Compound	Space group	Method	Remark	Orientationally averaged effective hole mass (harmonic average) [m₀]
Mg4TeS3	Cm	PBEsol	doubtful	0.611